Calculated properties

DFT (PBEsol) gives cubic NiRhPdGa (F-43m) ((001) biaxial strain, ε = +1%) a net spin moment of 0.20 Bohr magnetons per atom.
DFT (r2SCAN) gives orthorhombic InLiO (Pmmm) (pressure: 2.5 GPa) a volume per atom of 12.9 Å^3/atom.
DFT (r2SCAN) gives monoclinic AgAlGeS4 (C2) (remark: doubtful) a harmonic average of the effective mass of holes over crystal directions of 2.245 mₑ.
DFT (r2SCAN) gives orthorhombic SnPb2TeO4Br2 (Amm2) ((100) biaxial strain, ε = -1.2%) an average electron effective mass of 0.34 mₑ.